Formula, Case, Functional, Remark, Result
GaN:Si (P6₃mc) with [Si] = 9.2×10²⁰ cm⁻³ (2.08% of Ga sites), "periodic array of neutral dopants, at the undoped r2SCAN lattice, no spin-orbit coupling", LAK on r²SCAN geometries, not checked against measurements, "dopant-induced VB edge shift (host-core reference) -0.042 eV; spectral weight retained by the valence band edge 95 %; Si contribution to the valence band maximum 0.2 %; CBM shift upon doping, with host-core alignment -0.050 eV; retained spectral weight at the conduction band minimum (CBM) 100 %; Si character at the bottom of the conduction band 0.6 %"
bare Ru(0001), "reaction [C4H9N]H* + Hf(NMe2)4 → [C4H9N]Hf(NMe2)3* + HNMe2 (Hf(NMe2)4 = tetrakis(dimethylamido)hafnium) at a full inhibitor layer of butylamine (bound by BuNH2 → C4H10N* + ½ H2; 2.5 per nm²), 1.57 nm² cell", rev-vdW-DF2//r²SCAN+rVV10, not checked against measurements; the separated products may be too high, "reaction energy to the fully separated products, referenced to the separated reactants 0.25 eV"
pristine RuAl(110), "surface Al atom (bonded to 6 Ru and 3 Al, and to C and W of the adsorbate; 0.1 Å below the adsorbate-free surface's top heavy atom) beside intact adsorbed W(CO)6, coverage 1.00 per nm²", r²SCAN+rVV10, "at best metastable, as a reacted form is lower", shortest Al–Ru bond length 2.48 Å; maximum Al–Ru bond length 2.65 Å; min. Al-Al bond distance 2.88 Å; max. Al-Al bond distance 2.94 Å; aluminum–carbon bond distance to the adsorbate 2.36 Å; aluminum–tungsten bond distance to the adsorbate 2.82 Å
gaseous In(CF3), name: (trifluoromethyl)indium, ωB97X-D3(BJ), -, In–C interatomic distance 2.318 Å